{"formula": "a single Al adatom at a B step (with a triangular microfacet) of Mg(0001)", "xc": "r2SCAN+rVV10", "remark": "the adatom is metastable, as it's lower once it enters or rearranges the surface", "adsorption energy difference between the foot of the step and the terrace (step minus terrace, negative if the step is favored) [eV]": -1.020}
{"formula": "a single Au adatom at a close-packed step of fcc Co(100)", "xc": "r2SCAN+rVV10", "adsorption energy difference between the foot of the step and the terrace (step minus terrace, negative if the step is favored) [eV]": -0.479}
{"formula": "single In adatom at a densely packed step edge of Al(100)", "xc": "PBEsol", "adsorption energy difference between the foot of the step and the terrace (step minus terrace, negative if the step is favored) [eV]": -0.232}
{"formula": "isolated Cu adatom at the A-type step (square microfacet) of Pd(111)", "xc": "PBEsol", "adsorption energy difference between the foot of the step and the terrace (step minus terrace, negative if the step is favored) [eV]": -0.796}